fluorinated (-111) facet of m-HfO2 (θ_F = 18.3 nm⁻²), surface Hf atom (bonded to 4 F and 4 O; 2.2 Å below the adsorbate-free surface's top heavy atom) beside intact adsorbed HNMe2, surface concentration Γ = 0.76 nm⁻²
functional: PBEsol ΔSCF on r2SCAN+rVV10 geometries
remark: its lab check passed, but had no case like this; the surface is metastable, as it has a lower form; its calibration, in a metal, may not carry over; a bond of the surface opens; less sure for a transition metal in a compound
core-level Hf 4f7/2 binding energy (from the vacuum level of the adsorbate-free surface, calibrated to one measured line): 24.22 eV